Simulation summary

La6Au5Sn (Cmmm) by DFT (r2SCAN) => spectral extent of optical hyperbolicity 0.00 eV, mean imaginary dielectric constant ε₂ due to interband transitions at wavelengths of 800 to 2500 nm 40